Calculated properties

* perovskite BaTiO3, (001) film clamped to the lattice of LaNiO3, space group P4mm: DFT-PBEsol (remark: not checked against measurements) lowest zone-center optical phonon (20-atom cell, no LO-TO splitting) 93 cm-1, highest zone-center optical phonon (20-atom cell, no LO-TO splitting) 825 cm-1
* bare cubic TaN(100), distorted, surface Ta atom (bonded to 5 N, and to Cl of the adsorbate; 0.5 Å below the adsorbate-free surface's top heavy atom; one of 3 alike) beside reacted PCl3 (split into P (on N and Ta) and 3 × Cl (on Ta)), coverage 0.65 per nm²: RPBE ΔSCF on r²SCAN+rVV10 geometries (remark: its lab check passed, but had no case like this; the thin slab distorts; the surface is metastable, as it has a lower form; the slab is probably too thin, so it may be 0.4 eV off; its calibration, in a metal, may not carry over; other products may be lower) core-level Ta 4f7/2 binding energy (from the Fermi level, calibrated to one measured line) 23.97 eV
* Si0.5Ge0.5(100)-(2×1):H, one H per dimer atom, with an F areal density of 4.9 nm⁻² replacing H, recoil ejection of F from the surface, outward normal impulse on an outermost fluorine atom bound to 1 surface silicon atom, 1.22 nm² simulation cell at 0 K: RPBE on r²SCAN geometries (remark: not checked against measurements) frozen-atom removal energy (to take neutral F far away with every atom frozen) 6.38 eV
* zircon-type hafnium silicate, Sb interstitial migration, path: the lowest for long-range travel along one line, charge -1: DFT-r2SCAN (remark: a rival form or path lies close; not checked against measurements) lowest principal value of the saddle's elastic dipole less the ground state's orientation average (positive if it expands the crystal) -10.5 eV, middle principal value of the saddle's elastic dipole less the ground state's orientation average (positive if it expands the crystal) -0.6 eV, highest principal value of the saddle's elastic dipole less the ground state's orientation average (positive if it expands the crystal) 7.2 eV
* rutile tin dioxide, interstitial Li atom, q = +1, defect density 1×10²⁰ cm⁻³, without phonon-carrier scattering, orientational average: PBEsol (partly with r²SCAN force constants) + T-matrix and Boltzmann transport (remark: the same calculation in r2SCAN missed its lab check on dopants that give free carriers; the defect's scattering is probably a little low) lattice thermal conductivity at 200 K 51.0 W/(m K), lattice thermal conductivity at 400 K 24.1 W/(m K), lattice thermal conductivity at 600 K 15.6 W/(m K)
* c-boron arsenide, interstitial Ti atom, defect charge +1, spin moment 3 μB, concentration 1·10²⁰ cm⁻³, neglecting scattering by free electrons and holes: PBEsol (partly with r²SCAN force constants) + T-matrix and Boltzmann transport (remark: the same calculation in r2SCAN missed its lab check on dopants that give free carriers; leaves out scattering by the defect's spin or reorientation) mean phonon-defect scattering rate from the force-constant change alone (1.5 THz) 0.23 ns⁻¹, mean phonon-defect scattering rate from the force-constant change alone (2 THz) 0.81 ns⁻¹, mean phonon-defect scattering rate from the force-constant change alone (3 THz) 5.8 ns⁻¹, mean phonon-defect scattering rate from the force-constant change alone (4 THz) 56 ns⁻¹, mean phonon-defect scattering rate from the force-constant change alone (6 THz) 130 ns⁻¹, mean phonon-defect scattering rate from the force-constant change alone (8 THz) 80 ns⁻¹
* Si2H6 on Si-terminated NbSi2(10-12) with 7.8 preadsorbed CH3 per nm², slab cell with a surface area of 1.53 nm²: r²SCAN+rVV10//rev-vdW-DF2 (remark: the same calculation in rev-vdW-DF2 missed its lab check on clean surfaces; the surface itself rearranges; an adsorbed state may be short-lived; it may split as it lands; may include a further rebuilding of the surface) adsorption energy (negative if bound) -0.27 eV
* monoclinic hafnium oxide, Y substituting for Hf adjacent to F substituting for O, charge +1, spin 1/2, on the O site with 3 Hf at a mean 2.08 Å, about C1 symmetry, nucleus: F with 2 Hf at 2.11 to 2.26 Å and 1 Y at 2.23 Å, part of the defect, 2.82 Å from the atom with the most spin: DFT-HSE06 (remark: in a test radical the isotropic part was over 25% off the all-electron value) principal ¹⁹F hyperfine value (smallest in size) -3.69 MHz, principal ¹⁹F hyperfine value (middle in size) -4.01 MHz, principal ¹⁹F hyperfine value (largest in size) 10.1 MHz, core-polarization part of the isotropic ¹⁹F hyperfine coupling -1.70 MHz
* amorphous In-Ga oxide (In:Ga = 1:2), Ga atom (bonded to 5 O; 3.00 Å from the defect) at interstitial H (charge -1; as H on metal; nearest metals Ga at 1.8 Å, In at 2.0 Å, In at 2.1 Å, Ga at 3.0 Å and Ga at 3.6 Å): HSE06 on r²SCAN geometries (remark: such values missed their lab check; a learned potential made the glass; usually not the lowest form at this charge) quadrupole coupling C_Q of ⁷¹Ga -10.2 MHz
* YAl3N4 in Cm, No. 8, Ba substituting for Y, chemically ordered alloy: DFT-r2SCAN distance from the Ba atom to its nearest neighbour, N (charge 0) 2.30 Å, displacement of the Ba atom from the lattice site (charge 0) 0.31 Å
* reaction O3* → O2* + O* on Rh(211) precovered with 1.7 hfac per nm², 1.78 nm² cell, hfac: hexafluoroacetylacetonate: RPBE//rev-vdW-DF2 (remark: not checked against measurements; it may split as it lands; the layer has a lower arrangement that the search missed; the search may have missed a lower arrangement of the layer) reaction energy (each species adsorbed separately) -2.39 eV
* CH2CHCH(ads) → CHCHCH(ads) + H(ads) on Al-terminated NiAl(100): r²SCAN+rVV10//rev-vdW-DF2 (remark: not checked against measurements) reaction energy (each species adsorbed separately) -0.79 eV
* HCl adsorbed on the Si-terminated TaSi2(10-12) surface precovered with 5.9 Si atoms/nm², slab cell with a surface area of 1.53 nm²: rev-vdW-DF2 (remark: this method missed its lab check on clean surfaces; the search may have missed a lower arrangement of the layer) adsorption energy (negative if bound) -0.28 eV, change in adsorption energy from the clean surface (positive if weaker) -0.04 eV
* interstitial Zr atom in amorphous hydrogenated silicon carbonitride, a-SiCN:H, containing 39 at.% H, average of the lowest-energy sites of the cells: DD-PBE0 on r²SCAN geometries (remark: not checked against measurements; the glass is a bond-switching model) transition level above valence band (+3/+2) 0.75 eV, transition level above valence band (+2/+1) 1.85 eV, transition level above valence band (+1/0) 2.46 eV
* α-quartz SiO2 in P3221, Tc on Si's site, charge +1, spin 1, about C2 symmetry: PBEsol on HSE06 geometries net spin on all the O atoms 0.67 electrons, net spin on all the Si atoms 0.04 electrons, net spin on all the Tc atoms 1.29 electrons
* gaseous ZrCl3(NiPr2), name: trichloro(diisopropylamido)zirconium: ωB97M-V//ωB97X-D3(BJ) change in the cation's energy on relaxing from the neutral's geometry -0.56 eV, change in the anion's energy on relaxing from the neutral's geometry -0.57 eV
* clean Ge(100)-p(2×2) with buckled dimers, O atom (bonded to C; O-C 1.14 Å; one of 5 alike) of intact adsorbed dicobalt hexacarbonyl tert-butylacetylene, adsorbed at a surface density of 0.78 × 10¹⁴ per cm²: r²SCAN+rVV10 (remark: partly dissociated, with a bond stretched by over 18%) height above the adsorbate-free surface's top heavy atom 4.6 Å
* aqueous cleavage of the Si-Ge bond of SiH-Ge at a corner of a ten-atom cage cut from silicon and capped with H, as on a (111) face, with Si elsewhere (a cluster model of SiGe) by F⁻, associative attack at 1 molar etchant, with 3 more water molecules included explicitly: LC-ωPBE-D3(BJ)/SMD//B3LYP-D4 (remark: this method missed its lab check; the change with temperature is unreliable; ωB97M-V's barriers for Ge and SiGe are far above those from measured etch rates) log10 of the Eyring rate per bond in s⁻¹ (80 °C, 1 mol/L of etchant) -5.6
* ordered Hf0.5Zr0.5O2 in Pc, No. 7, F substituting for O adjacent to Al substituting for Hf, polar orthorhombic phase, Hf and Zr in alternate (001) planes, charge +1, spin 1/2, on the O site with 2 Hf and 1 Zr at a mean 2.11 Å, about C1 symmetry, nucleus: O with 2 Zr at 2.04 to 2.16 Å and 1 Hf at 2.05 Å, 2.7 Å from the atom with the most spin: DFT-HSE06 (remark: a lower, rearranged state exists) principal ¹⁷O hyperfine value (smallest in size) -5.06 MHz, principal ¹⁷O hyperfine value (middle in size) -5.17 MHz, principal ¹⁷O hyperfine value (largest in size) -26.3 MHz, core-polarization part of the isotropic ¹⁷O hyperfine coupling 5.62 MHz
* the transition state in the aqueous cleavage of the Si-Cl bond of Si(SiH3)3-Cl (a cluster model of silicon after a halogen's etch) by acid hydrolysis with H3O⁺, no further explicit waters, etchant at 1 mol/L, direct path with no adduct; at this point: Si-O forms, Si-Cl breaks and H transfer: B3LYP-D4/C-PCM Si-Cl distance (bond to the leaving group) 2.992 Å, magnitude of the imaginary frequency 416 cm-1, Si-O distance (forming bond) 2.710 Å, angle between the forming bond and the bond to the leaving group 57 degrees
* magnesium oxide, Sc substituting for Mg adjacent to Al substituting for Mg, charge +1, spin 1/2, about C2v symmetry, nucleus: Sc with 6 O at 2.13 to 2.20 Å, part of the defect and with the most spin: PBEsol on HSE06 geometries net spin on the atom (in its Voronoi cell) 0.403 electrons
* amorphous Ta2O5 surface with OH at an areal density of 4.7 nm⁻², C atom (in C4H10Al; bonded to 3 H and C; C-C 1.53 Å) of the adsorbed product of the step O-H* + AlEt3 → O-AlEt2* + C2H6, adsorbed at a surface density of 0.79 × 10¹⁴ per cm²: PBEsol ΔSCF on r²SCAN+rVV10 geometries (remark: its lab check passed, but had no case like this; one small patch, and a learned potential made the glass; the surface is metastable, as it has a lower form; the product may have lower forms) core-level C 1s binding energy (from the vacuum level of the adsorbate-free surface, calibrated to one measured line) 289.20 eV
* iridium monosilicide in Pnma, No. 62, Al substituting for Ir: RPBE on r²SCAN geometries (remark: not checked against measurements) solution energy (against bulk Al and bulk Ir) 0.34 eV
* amorphous In-Ga oxide (In:Ga = 2:1), In atom (bonded to 5 O and 1 H; to 6 O without the defect; 2.17 Å from the defect) at an O vacancy holding one H (charge +1; as H on metal; the missing O was bonded to 2 In and 1 Ga; nearest metals Ga at 1.9 Å, In at 2.1 Å, In at 2.2 Å, In at 3.4 Å and In at 3.6 Å): HSE06 on r²SCAN geometries (remark: such values missed their lab check, which had only other elements; a learned potential made the glass) quadrupole coupling C_Q of ¹¹⁵In -340 MHz